formula & symmetry & case & method & remark & result \\
\hline
CsTcCl6 & R-3m & K substituting for Cs, 1 in 4 & r²SCAN & doubtful: the average over energy may be far from the value at the Fermi level itself, and can even change the other way & near-Fermi-level density of states (DOS, window half-width ≈ 0.4 eV) 0.898 states/eV per atom \\
Ta2S3 & No. 182 & tantalum-site antimony (Sb_Ta) (site 1 of 3), 1 out of 24 & HSE06 & doubtful: it includes the strain energy of another functional's geometry & energy of substitution 4.39 eV \\
NiAl2O4 & No. 141 & - & PBEsol+U & - & near-Fermi-level density of states (DOS, window half-width ≈ 0.4 eV) 0.428 states/eV per atom; spin polarization ratio near the Fermi energy -100 %; largest single-site spin moment (m_max) 1.708 μ_B \\
antifluorite Mg2Pb & - & magnesium-site gold (Au_Mg), 1 out of 16 & TM & - & near-Fermi-level density of states (DOS, window half-width ≈ 0.4 eV) 0.191 states/eV per atom \\
CuSiO3 & Pmma & Sb substituting for Cu, 1 in 8 & rVV10 & not the ground state & length of lattice vector a 9.416 Å; b lattice parameter 2.887 Å; lattice constant c 4.693 Å; average nearest-neighbor distance at the 4-coordinate dopant site 2.135 Å; lattice volume change on a per-atom basis 7.632 % \\
Y3Co2 (10-10) surface & No. 164 & film 11.9 angstroms in thickness & LDA & doubtful: it includes the strain energy of another functional's geometry & specific surface energy 1.62 J/m² \\
Sr3Cu2O5 & No. 71 & oxygen-site fluorine (F_O) (site 2 of 3), 1 out of 25 & PBEsol & - & near-Fermi-level density of states (DOS, window half-width ≈ 0.4 eV) 0.196 states/eV per atom \\
ordered MoS0.5Se1.25Te0.25 & No. 6 & - & HSE06+D3(BJ) & - & calculated widest band gap in the vicinity of the Fermi level 1.172 eV; calculated energy separation between the highest filled and lowest empty states 1.172 eV \\
Zr4NiGa (1 0 1) surface & No. 124 & film 4.1 angstroms in thickness & LDA & doubtful: it includes the strain energy of another functional's geometry & specific surface energy 1.95 J/m² \\
MgNi2Si2 (1 0 0) surface & No. 139 & film 7.6 angstroms in thickness & r²SCAN & - & calculated energy gap 0.00 eV \\
La2Co7PtSi2 & C2/m & - & PBEsol & - & density ρ 9.217 g cm⁻³; average nearest-neighbor distance 2.440 Å; length of lattice vector a 9.438 Å; b lattice parameter 7.931 Å; lattice constant c 5.208 Å; conventional unit cell angle β 119.5 deg \\
BaSe3 (0 0 1) surface & No. 63 & film 5.8 angstroms in thickness & r²SCAN & - & specific surface energy 0.21 J/m² \\
Co2MoSi3 & R3m & (11-20) surface, 5.7 Å film & r²SCAN & doubtful & vacuum work function 4.56 eV \\
HfFePd6 & No. 123 & neutral antisite palladium on the hafnium sublattice (Pd_Hf), relative to the pure elements, supercell of 32 atoms & MACE-MPA-0 (machine-learned potential) & - & ΔE_f 3.36 eV \\
Hf4Ru5Sn (1 1 0) surface & No. 123 & film 9.1 angstroms in thickness & r2SCAN+SOC & - & calculated energy gap 0.00 eV \\
ordered Rb1.5KLi0.5Bi & No. 166 & - & PBEsol & - & shear modulus (VRH average) 5.48 GPa; Young's modulus (Voigt–Reuss–Hill average) 14.23 GPa; single-crystal elastic constant C11 25.13 GPa; single-crystal elastic constant C12 8.99 GPa; single-crystal elastic constant C13 2.41 GPa; single-crystal elastic constant C33 27.62 GPa \\
Zr6SnBi2 & No. 189 & - & PBEsol & without LO-TO splitting & highest Γ-point phonon frequency 252 1/cm \\
Ru2IrSi3 & No. 123 & neutral iridium vacancy (V_Ir), 24 atoms per supercell & LDA (VWN) & - & near-Fermi-level density of states (DOS, window half-width ≈ 0.4 eV) 0.274 states/eV per atom \\
BaIrIn2 & Cmcm & (001) surface, 4.0 Å film & BEEF-vdW & doubtful: it includes the strain energy of another functional's geometry & specific surface energy 0.71 J/m² \\
Zr3Au2Al & No. 227 & gold-site lithium (Li_Au), 1 out of 8 & WC & doubtful: it includes the strain energy of another functional's geometry & energy of substitution 1.30 eV \\
CaCdPb & No. 189 & - & PET-OMat-S (machine-learned potential) & - & E_form -0.40 eV per atom \\
Zr2PbC & P63/mmc & (11-20) surface, 6.7 Å film & r²SCAN & - & vacuum work function 3.32 eV \\
Li2MnSnSe4 & I-4 & Sb substituting for Mn, 1 in 4 & r²SCAN & - & length of lattice vector a 5.960 Å; lattice constant c 11.83 Å; average nearest-neighbor distance at the 4-coordinate dopant site 2.776 Å; lattice volume change on a per-atom basis 2.885 % \\
Cu3AsS4 & I-42m & Pd substituting for Cu (site 1 of 2), 1 in 15 & r²SCAN & - & length of lattice vector a 5.300 Å; lattice constant c 10.39 Å; average nearest-neighbor distance at the 4-coordinate dopant site 2.368 Å; lattice volume change on a per-atom basis 0.690 % \\
Ag2GeSiTe4 & Fmm2 & - & PET-MAD-S 1.6 (machine-learned potential) & - & shear modulus (VRH average) 12.39 GPa; Young's modulus (Voigt–Reuss–Hill average) 33.16 GPa; Hill-averaged Poisson ratio 0.338 \\
Bi3TeSe3 & No. 11 & - & PBEsol & - & near-Fermi-level density of states (DOS, window half-width ≈ 0.4 eV) 0.320 states/eV per atom \\
Zr2Fe3Rh & No. 194 & neutral iron vacancy (V_Fe), 36 atoms per supercell & PBEsol & doubtful & average outward movement of the atoms coordinating the defect site -0.012 Å; largest displacement of a host atom 0.051 Å \\
LaIrZn & No. 62 & neutral antisite lanthanum on the iridium sublattice (La_Ir), relative to the pure elements, supercell of 24 atoms & r²SCAN & - & ΔE_f 3.13 eV \\
Ca2PdIn (1 1 0) surface & No. 123 & film 9.9 angstroms in thickness & WC & doubtful: it includes the strain energy of another functional's geometry & specific surface energy 0.72 J/m² \\
Ba2CdAsBi & Cmc21 & Si substituting for As, 1 in 6 & PBEsol & - & energy of substitution 1.98 eV \\
NbRu5 (1 0 0) surface & No. 65 & film 5.7 angstroms in thickness & vdW-DF3-opt1 & - & vacuum work function 4.95 eV \\
Hf4ZrC5 & I4/m & (100) surface, 14.6 Å film & HISS & doubtful: it includes the strain energy of another functional's geometry & specific surface energy 2.65 J/m² \\